Calculated properties

formula	symmetry	case	method	remark	result
AlTa$_3$S$_6$	P6$_3$22	temperature: 300	r²SCAN	without scattering by electrons	lattice thermal conductivity in its best direction at 300 K by the Boltzmann equation in r2SCAN 23.56 W/(m K); mean lattice thermal conductivity with one isotope of each element at 300 K by the Boltzmann equation in r2SCAN 18.26 W/(m K); lattice thermal conductivity along a at 300 K by the Boltzmann equation in r2SCAN 23.56 W/(m K); lattice thermal conductivity along b at 300 K by the Boltzmann equation in r2SCAN 23.56 W/(m K); lattice thermal conductivity along c at 300 K by the Boltzmann equation in r2SCAN 7.34 W/(m K)
NaMo$_3$Te$_3$	P6$_3$/m	-	r²SCAN	-	volume 25.1 Å³/atom
HgZnBe2Te4	I-4	(102) surface	r²SCAN+rVV10	-	surface energy 0.44 J/m2
MgAl2SnSb4	I-4	-	r²SCAN+rVV10	-	theoretical band gap 0.57 eV
La$_{16}$As$_2$O$_{16}$Te$_3$Se$_2$	C2/m	-	r²SCAN+rVV10	-	volume 21.9 Å³/atom
AgGaSi$_2$P$_4$	I$\bar{4}$	-	TASK	-	theoretical excess of the least direct gap over the band gap in TASK 0.02 eV
BiCuTe2	R3m	temperature: 300, bands: hse06	derived from Boltzmann transport at a constant relaxation time (r²SCAN's bands fitted to HSE06's, with spin-orbit coupling), and from Boltzmann transport with scattering in proportion to the density of states (r²SCAN's bands fitted to HSE06's, with spin-orbit coupling)	-	Seebeck coefficient without doping at 300 K on which both models agree -60 μV/K
CaCoTi$_2$O$_6$	R3	-	r²SCAN+U	-	lowest optical vibration at Γ 173 cm⁻¹
SrHg$_2$Sb$_2$	I4$_1$/amd	temperature: 300	Boltzmann equation in PET-MAD, on a structure that the potential relaxed and DFT didn't	-	share of the lattice thermal conductivity that is tunnelling between modes at 300 K by the Boltzmann equation in a learned potential 10.17 %; share of the heat-carrying phonons' scattering that is by four-phonon collisions at 300 K by the Boltzmann equation in a learned potential 25.7 %; free path beyond which half of the heat is carried at 300 K by the Boltzmann equation in a learned potential 5.3 nm; lattice thermal conductivity along a at 300 K by the Boltzmann equation in a learned potential 1.22 W/(m K); lattice thermal conductivity along b at 300 K by the Boltzmann equation in a learned potential 1.22 W/(m K); lattice thermal conductivity along c at 300 K by the Boltzmann equation in a learned potential 0.37 W/(m K)
Y$_5$ZrN$_4$F$_4$	P2/m	-	r²SCAN+D4	-	net moment 0.00 μB/atom
La3CI6	P-1	temperature: 300	Boltzmann equation in PET-MAD, on a structure that the potential relaxed and DFT didn't	-	share of the lattice thermal conductivity that is tunnelling between modes at 300 K by the Boltzmann equation in a learned potential 19.33 %; share of the heat-carrying phonons' scattering that is by four-phonon collisions at 300 K by the Boltzmann equation in a learned potential 14.0 %; free path beyond which half of the heat is carried at 300 K by the Boltzmann equation in a learned potential 18.0 nm; lattice thermal conductivity along a at 300 K by the Boltzmann equation in a learned potential 0.34 W/(m K); lattice thermal conductivity along b at 300 K by the Boltzmann equation in a learned potential 0.36 W/(m K); lattice thermal conductivity along c at 300 K by the Boltzmann equation in a learned potential 0.33 W/(m K)
τ-Ta$_2$Co$_{21}$B$_6$	-	-	r²SCAN	-	volume 9.8 Å³/atom